Simulation summary

Compound & Symmetry & System & Theory & Result & experiment \\
\hline
ZnMgO2 & P3m1 & P3m1 site ordering, fraction of unlike pairs = 33% & LDA & calculated E_gap 1.63 eV & Mg0.5Zn0.5O (alloy): band gap 4.5 eV (film) \\
Ag6AsPS6 & R3 & - & r2SCAN & harmonic mean of the directional hole effective masses 0.568 m_e & - \\
WMoS4 & - & sheet, -2% uniaxial strain in its plane, at right angles to a shortest lattice vector & r2SCAN & E_vac − E_CBM 4.11 eV & - \\
L10 GaMn & - & (001) plane strained biaxially by +1.5%, remaining dimensions unchanged & MACE-MPA-0 (machine-learned potential) & strain energy 4.653 meV/atom; mean biaxial stress (tension positive) 3.454 GPa & - \\